DFT results

Formula; Symmetry; Case; Functional; Result
Y3Ga2SiGe; Cm; -; PET-OMAD-S (machine-learned potential); bulk modulus K 79 GPa
AsNS2Cl6; Immm; with the lattice vectors of SbNS2Cl6; evGW0@r2SCAN; calculated energy gap 4.12 eV
MnPtSe3S; Pm; collinear up-up-down state; DFT-LDA; calculated energy gap 0.00 eV
σ-Ta2Al; P42/mnm; uniaxial [100] strain of +0.5%; DFT (PBEsol); "average DOS within approximately ±0.4 eV of the Fermi level 0.630 states/eV per atom; energy relative to the unstrained structure 0.362 meV atom⁻¹; stress along the uniaxial loading direction (positive for tension) 1.415 GPa"
ordered In0.8Ga0.2P0.8As0.2; R3m; -; PET-MAD-S 1.6 (machine-learned potential); "c44 27.92 GPa; Poisson's ratio ν_H in the Hill approximation 0.290; empirically predicted hardness H_V 4.772 GPa; longitudinal wave speed c_L in a polycrystal 4.714 km/s; shear sound speed (polycrystalline) 2.564 km/s; Debye temperature (elastic) 290.7 K"
Ba2MnO3; P-3m1; -; PBEsol+SOC; "largest on-site spin moment 4.440 μB; max. abs. orbital moment on a single atom 0.002 μB"
Sr3Ca3SeTeS4; C2; -; BEEF-vdW; calculated energy gap 2.24 eV
cesium sodium scandium chloride; P4/mmm; P4/mmm-ordered, unlike-pair fraction 67%; DFT (PBEsol); average volume per atom 28.5 Å³/atom